Compound & Symmetry & Case & Theory & Remark & Result \\
\hline
AlW & Fd-3m & - & r²SCAN & without LO-TO splitting & highest Γ-point phonon frequency 359 cm^-1 \\
AuV$_{8}$ & I4/mmm & -1% equibiaxial strain in (001) & r2SCAN+SOC & - & DOS within ~0.2 eV of E$_{F}$ 0.948 states/eV per atom \\
GeO$_{6}$SrTe & P312 & at the lattice parameters of SrSnTeO$_{6}$ & r²SCAN & - & ⟨d$_{NN}$⟩ 2.031 Å; average nearest-neighbor distance at the 6-coordinate Ge site 1.956 Å \\
AsPSiSr & I2$_{1}$2$_{1}$2$_{1}$ & - & r2SCAN+D3(BJ) & - & static k value 15.9 \\
LiNbO2 & P63/mmc & +2.4% biaxial strain in the (11-20) plane & GGA-PBEsol & - & theoretical lowest direct bandgap 1.442 eV \\
CaIrRuGe2 & I-4m2 & on the lattice of CaCoRuGe2 & optB86b-vdW & - & DOS within ~0.2 eV of E$_{F}$ 0.552 states/eV per atom \\
CuGaRhTi & F-43m & +2.4% equibiaxial strain in (111) & r²SCAN & - & lowest optical phonon frequency at Γ (imaginary shown as negative) 91.62 cm^-1 \\
Cs2H2FCl3 & Fmm2 & -1.2% uniaxial strain along [100] & M06-SX & - & theoretical band-gap energy 6.20 eV \\
ordered AgInSe$_{0.5}$S$_{1.5}$ & C2 & - & PET-OMat-S (machine-learned potential) & - & enthalpy of formation -0.44 eV/atom \\
BGe$_{2}$LaRu$_{2}$ & P4/mmm & - & PET-OMAD-S (machine-learned potential) & - & C44 42.58 GPa; Poisson's ratio (Hill) 0.289; longitudinal sound speed in the polycrystalline material 5.288 km/s; transverse wave speed c$_{T}$ in a polycrystalline solid 2.883 km/s; elastic Debye temperature θ$_{D}$ 379.4 K \\
Li5PO & P4/mmm & - & MS0 & - & electron band mass 0.51 m_e \\
SrMn2Cl6 & P-31m & - & r²SCAN & - & total magnetic moment per atom 1.11 μB/atom \\
AuNb$_{7}$ & P4/mmm & under 8 GPa pressure & r2SCAN+SOC & - & DOS within ~0.2 eV of E$_{F}$ 0.822 states/eV per atom \\
Fe$_{3}$Mn & Pm-3n & - & r²SCAN & - & DOS within ~0.4 eV of E$_{F}$ 0.844 states/eV per atom; near-E$_{F}$ spin polarization -44.98 %; maximum phonon frequency at Γ (simulation cell) 362.0 cm^-1; largest on-site spin moment 3.322 Bohr magnetons \\
MgOSc$_{3}$ & Pmmm & - & r²SCAN & - & enthalpy of formation -1.30 eV/atom \\
MoPt$_{2}$Ta & Pmmm & - & PBEsol+DMFT & - & max. long-lived d moment (PM state) 0.152 Bohr magnetons; largest equal-time local magnetic moment of any d shell 1.761 Bohr magnetons; quasi-particle mass in units of the bare band mass 1.072 \\
Ag3NbS3Se & R3m & - & GGA-PBEsol & - & static refractive index n(0) averaged over directions 2.357 \\
Li2ClI & I-42d & +3% biaxial strain in the (001) plane & G0W0+BSE & - & E$_{b}$ (lowest direct exciton) 0.699 eV; lowest bright exciton energy 6.216 eV; n(589 nm) with excitonic effects 1.770 \\
InPY$_{2}$ & R-3m & - & GGA-PBEsol & - & enthalpy of formation -1.06 eV/atom \\
BeZr & Cmcm & - & GGA-PBEsol & - & lowest optical phonon frequency at Γ (imaginary shown as negative) 146.2 cm^-1 \\
Co$_{2}$CuPt$_{3}$ & P4/mmm & - & GGA-PBEsol & - & DOS within ~0.4 eV of E$_{F}$ 0.978 states/eV per atom; near-E$_{F}$ spin polarization -44.46 %; largest on-site spin moment 1.926 Bohr magnetons \\
AuTbY$_{2}$Zn$_{2}$ & P-3m1 & - & GGA-PBEsol & - & calculated density 8.338 g/cm3; ⟨d$_{NN}$⟩ 2.996 Å; lattice constant a 4.999 Å; cell parameter along the c axis 6.115 Å; mean separation ⟨d⟩ between yttrium and its 8 closest neighbors 3.072 Å; mean separation ⟨d⟩ between terbium and its 8 closest neighbors 3.037 Å \\
ordered Sn$_{0.25}$Si$_{0.75}$ & R-3m & - & GFN1-xTB (tight binding) & without LO-TO splitting & highest Γ-point phonon frequency 469 cm^-1 \\
GaHfScZn & F-43m & - & r²SCAN & - & DOS within ~0.2 eV of E$_{F}$ 0.422 states/eV per atom; Fermi velocity averaged over the Fermi surface 3.388 10⁵ m/s \\